DFT results

cadmium beryllium telluride (CdBe4Te5) in I-4, (210) surface by r2SCAN meta-GGA → E_vac − E_VBM 5.56 eV
rubidium manganese iron fluoride (Rb16MnFe15F48) in Fmmm by r2SCAN+U → net spin moment 0.01 μB per atom
GeTeS in P2_1/c by DD-r2SCANH with spin-orbit coupling → DD-r²SCANH E_g(min. direct) − E_g(fundamental) 0.22 eV
zirconium tantalum carbide (ZrTa2C3) in C2/m, neutral C vacancy (V(C)) by r2SCAN meta-GGA → net magnetic moment of the vacancy supercell relative to the pristine supercell 0.00 Bohr magnetons
Mn2CrSbO6 in R3 by r2SCAN+U+rVV10 → bulk modulus K 170 GPa
K2Se2O7 in C2/c by HSE06 hybrid DFT → calculated direct gap E_g^dir 5.43 eV, calculated E_g^SOC 5.35 eV
Ag2SnSeS2 in Cmc2_1 by DD-RSH-CAM with spin-orbit coupling → calculated lowest direct band-to-band transition energy minus band gap in DD-RSH-CAM 0.00 eV
intermetallic Co4In13 in C2/m by r2SCAN meta-GGA (remark: the magnetic order is undecided) → net spin moment 0.10 μB per atom
NaSrHfSbO6 in F-43m by r2SCAN meta-GGA → mass per unit volume 6.49 g/cc, formation energy with respect to competing phases 9 meV per atom, cohesion energy 5.59 eV per atom
TiIrO4 in Cmmm, interstitial B by r2SCAN meta-GGA → single-atom boron binding energy in the host 2.59 eV, volume occupied by a single inserted B atom 8.6 Å^3, change in total magnetic moment of the cell on adding one B atom 2.47 Bohr magnetons
Bi4Te5Se in Cm by r2SCAN+rVV10 → mass per unit volume 7.57 g/cc, formation energy with respect to competing phases 17 meV per atom, cohesion energy 2.83 eV per atom
HgZnGe2Sb4 in I-4 by r2SCAN+rVV10 → {001} Wulff area fraction 0.6 %
MAX-phase Mo2GaC, interstitial Co (Co(i)) by revTPSS → single-atom cobalt binding energy in the host -0.87 eV, volume occupied by a single inserted Co atom 7.4 Å^3, change in total magnetic moment of the cell on adding one Co atom 0.00 Bohr magnetons
intermetallic Fe13Ni3 in Amm2 by r2SCAN meta-GGA → average energy of a set of vacancies 1.76 eV
GdRh2 in Fd-3m, (311) surface by r2SCAN meta-GGA → electron work function 3.75 eV
lead cadmium zinc selenide (PbCd12Zn3Se16) in I-43m by r2SCAN+rVV10 → atomic volume 27.7 Å³ per atom